Calculated properties

## ZnSnO3 [C2/m], +2% uniaxial strain along [010]
PBEsol results
maximum distance from O to its first-shell neighbors: 2.221 Å
mean lateral strain ε$_{lat}$: -0.642 %

## monoclinic HfO$_{2}$, [010] axis strained uniaxially by -1%
PBE results
maximum distance from O to its first-shell neighbors: 2.276 Å
mean lateral strain ε$_{lat}$: 0.395 %

## CdZn5O6 [Cm], -0.8% uniaxial strain along [001]
PBEsol results
maximum distance from O to its first-shell neighbors: 2.174 Å
mean lateral strain ε$_{lat}$: 0.320 %

## brookite (TiO$_{2}$), +0.8% (010) biaxial strain
PBE results
maximum distance from O to its first-shell neighbors: 2.103 Å
relative change in the (010) interplanar spacing: -0.814 %

## CaZn3O4 [Amm2], +1% biaxial strain in the (010) plane
r2SCAN results
maximum distance from O to its first-shell neighbors: 2.267 Å
relative change in the (010) interplanar spacing: -1.120 %

## Pb3ZrTi2O9 [Pm], -0.8% biaxial strain in the (010) plane
PBE results
maximum distance from O to its first-shell neighbors: 2.112 Å
relative change in the (010) interplanar spacing: 0.610 %

## Pb2O3 [P21/c], +3.6% uniaxial strain along [100]
PBEsol results
maximum distance from O to its first-shell neighbors: 2.496 Å
mean lateral strain ε$_{lat}$: -0.909 %

## O6 Pb2 Ti1 Zr1 [Pmm2], -2.25% (001) biaxial strain
PBEsol results
maximum distance from O to its first-shell neighbors: 2.079 Å
relative change in the (001) interplanar spacing: 4.916 %

## θ-Al$_{2}$O$_{3}$, [010] axis strained uniaxially by -1.6%
LDA results
maximum distance from O to its first-shell neighbors: 1.965 Å
mean lateral strain ε$_{lat}$: 0.366 %

## Al1 O3 Sc1 [C2/m], -1.5% (001) biaxial strain
LDA results
maximum distance from O to its first-shell neighbors: 2.236 Å
relative change in the (001) interplanar spacing: 1.080 %

## Cu2InAlO4 [C2/m], -0.5% biaxial strain in the (010) plane
PBEsol results
maximum distance from O to its first-shell neighbors: 2.174 Å
relative change in the (010) interplanar spacing: 0.445 %

## Ca1 Cd1 O8 S2 [Amm2], [100] axis strained uniaxially by -1.2%
PBEsol results
maximum distance from O to its first-shell neighbors: 1.491 Å
mean lateral strain ε$_{lat}$: 0.267 %

## Ge1 O8 Si1 Sn2 [C2], [100] axis strained uniaxially by +3%
PBEsol results
maximum distance from O to its first-shell neighbors: 1.964 Å

## LaLuO3 [P21/m], +2% biaxial strain in the (001) plane
PBEsol results
maximum distance from O to its first-shell neighbors: 2.450 Å
relative change in the (001) interplanar spacing: -2.402 %

## GeSiN2O [P21], -2% uniaxial strain along [010]
PBEsol results
remark: doubtful
maximum distance from O to its first-shell neighbors: 1.778 Å

## Na2 Nb1 O6 Ta1 [Pmm2], under 9 GPa
r2SCAN results
maximum distance from O to its first-shell neighbors: 2.035 Å
ΔV/V$_{0}$: -4.434 %

## Cd1 Mg1 O4 Zn2 [Pmm2], -2% (100) biaxial strain
LDA results
maximum distance from O to its first-shell neighbors: 2.154 Å
relative change in the (100) interplanar spacing: 2.217 %

## O8 Ti3 Zr1 [C222], [001] axis strained uniaxially by +1%
PBE results
maximum distance from O to its first-shell neighbors: 2.125 Å
mean lateral strain ε$_{lat}$: -0.421 %

## Cd1 O3 Sn1 [C2/m], -1.6% (100) biaxial strain
PBEsol results
maximum distance from O to its first-shell neighbors: 2.340 Å
relative change in the (100) interplanar spacing: 1.357 %

## Cu4 Li3 Nb1 O8 [C2/m], [001] axis strained uniaxially by -1.2%
PBEsol results
maximum distance from O to its first-shell neighbors: 2.165 Å
mean lateral strain ε$_{lat}$: 0.406 %

## O2 Si1 [Fddd], [001] axis strained uniaxially by +1.2%
PBEsol results
maximum distance from O to its first-shell neighbors: 1.628 Å
mean lateral strain ε$_{lat}$: -0.483 %

## CuSeO4 [Cmcm], -0.75% uniaxial strain along [100]
PBEsol results
maximum distance from O to its first-shell neighbors: 1.703 Å
mean lateral strain ε$_{lat}$: 0.299 %

## Mg1 O2 Sn1 [Imma], [010] axis strained uniaxially by +0.5%
PBE+D3(BJ) results
maximum distance from O to its first-shell neighbors: 2.225 Å
mean lateral strain ε$_{lat}$: -0.153 %

## Mn1 O4 Ti1 Zn1 [Imma]
PBE results
maximum distance from O to its first-shell neighbors: 2.245 Å

## Ag7 In1 O4 [C2/m], +1.5% (001) biaxial strain
PBEsol results
maximum distance from O to its first-shell neighbors: 2.284 Å
relative change in the (001) interplanar spacing: -2.666 %

## IrWO5 [Amm2]
r2SCAN results
maximum distance from O to its first-shell neighbors: 2.074 Å

## Ge1 O4 Si1 [C2/m], under 3 GPa
PBEsol results
maximum distance from O to its first-shell neighbors: 1.916 Å
ΔV/V$_{0}$: -1.143 %

## Ge1 O4 Sn1 [Cmmm]
PBEsol results
maximum distance from O to its first-shell neighbors: 2.079 Å

## GeSi3O8 [Pmmm]
PBEsol results
maximum distance from O to its first-shell neighbors: 1.892 Å

## Ba1 O3 Ti1 [Amm2], +3% (001) biaxial strain
LDA results
maximum distance from O to its first-shell neighbors: 2.142 Å
relative change in the (001) interplanar spacing: -1.385 %

## Hf1 O6 Sr2 Ti1 [Pmm2]
PBEsol results
maximum distance from O to its first-shell neighbors: 2.064 Å

## Ba1 O6 Pb1 Zr2 [Pmm2], [100] axis strained uniaxially by -3.6%
PBE results
maximum distance from O to its first-shell neighbors: 2.354 Å
mean lateral strain ε$_{lat}$: 1.325 %